We ran optPBE-vdW on the Hf₅C₄N(001) surface [I4/m, #87] (4.6 Å slab) (remark: doubtful: it includes the strain energy of another functional's geometry) and found that its surface energy per unit area is 2.04 J/m^2.
We ran vdW-DF-C09 on the (11-20) surface of Rh3Cu [R-3m] (13.3 Å film) (remark: doubtful: it includes the strain energy of another functional's geometry) and found that its surface energy per unit area is 2.97 J/m^2.
When the (100) surface of ZrGa2Al [I-4m2] (7.7 Å film) is calculated with HSE06 (remark: doubtful: it includes the strain energy of another functional's geometry), the surface energy per unit area is 1.69 J/m^2.
When the (11-20) surface of Pb3CdTe4 [R-3m] (11.2 Å film) is calculated with PBEsol, the surface energy per unit area is 0.38 J/m^2.
We ran PET-OMat-S (machine-learned potential) on the AgPd₄Ca₅(101) surface [P4/mmm, #123] (10.3 Å slab) and found that its surface energy per unit area is 0.93 J/m^2.
We ran SCAN+rVV10 on the ZnPt₂Sc(100) surface [I4̄m2, #119] (7.6 Å slab) (remark: doubtful: it includes the strain energy of another functional's geometry) and found that its surface energy per unit area is 2.10 J/m^2.
When the (11-20) surface of BaHfAs2 [R-3m] (8.0 Å film) is calculated with r2SCAN+SOC (remark: doubtful: it includes the strain energy of another functional's geometry), the surface energy per unit area is 0.75 J/m^2.
When the (001) surface of BaAg2GeS4 [I222] (8.0 Å film) is calculated with PET-OMat-S (machine-learned potential), the surface energy per unit area is 0.23 J/m^2.
We ran PBEsol on the Co₅IrSc₆(010) surface [Cmmm, #65] (13.1 Å slab) and found that its surface energy per unit area is 1.96 J/m^2.
When the PtZr₂Ge₂(001) surface [C2/m, #12] (17.4 Å slab) is calculated with PBEsol, the surface energy per unit area is 1.90 J/m^2.
We ran HISS on the (010) surface of BaV2O6 [C2/m] (3.7 Å film) (remark: doubtful: it includes the strain energy of another functional's geometry) and found that its surface energy per unit area is 0.29 J/m^2.
When the (100) surface of Nb2Rh5Pt5 [C2/m] (10.4 Å film) is calculated with PBEsol, the surface energy per unit area is 2.61 J/m^2.
We ran PBEsol on the Sn₄CaSe₆(100) surface [Cmm2, #35] (8.7 Å slab) and found that its surface energy per unit area is 0.28 J/m^2.
We ran LDA on the Ir₄Ru(100) surface [I4/m, #87] (12.1 Å slab) (remark: doubtful: it includes the strain energy of another functional's geometry) and found that its surface energy per unit area is 3.90 J/m^2.
We ran r2SCAN+D3(BJ)-ATM on the ReNaF₆(110) surface [Fm3̄m, #225] (8.9 Å slab) (remark: doubtful: it includes the strain energy of another functional's geometry) and found that its surface energy per unit area is 0.14 J/m^2.
When the (100) surface of AlBP2 [Pmn21] (12.1 Å film) is calculated with HSE06, the surface energy per unit area is 0.54 J/m^2.